Simulation summary

magnesium oxide (space group P42/mnm), under uniaxial strain of -1% in the [001] direction by GW (G₀W₀@PBEsol) → computed band gap 5.68 eV [measured: unstrained MgO (Fm-3m): band gap = 7.7 eV (direct, optical)]
CdSn2ZnO4 (space group Pmm2) by PBE+D3(BJ) → computed band gap 0.00 eV
stannite Cu2HgSnSe4 by hybrid DFT (HSE06) → computed band gap 0.31 eV [measured: band gap = 0.17 eV (tetragonal)]
AgS (space group I41/acd) by DFT (PBE) → computed band gap 0.00 eV
Ca4Bi2PN (space group Amm2) by DFT (r2SCAN) → computed band gap 0.00 eV
TaAs (space group F-43m) by DFT (PBEsol) → computed band gap 0.00 eV
rock-salt erbium antimonide, +2% biaxial strain parallel to (111) by DFT (PBE) → computed band gap 0.00 eV
wurtzite germanium carbide (space group P63mc), wurtzite-type initial configuration by r²SCAN+D3(BJ) → computed band gap 2.70 eV
TiMoN2 (space group R-3m), under 12 GPa by DFT (r2SCAN) → computed band gap 0.00 eV
BiInO2Se (space group I4mm) by PBE+D4 → computed band gap 0.00 eV
molybdenum diselenide, isolated sheet, under an in-plane biaxial strain of +2% by DFT (PBEsol) → computed band gap 1.39 eV
Sn3GeO8 (space group C2/m), under uniaxial strain of -2.4% in the [010] direction by DFT (LDA) → computed band gap 1.02 eV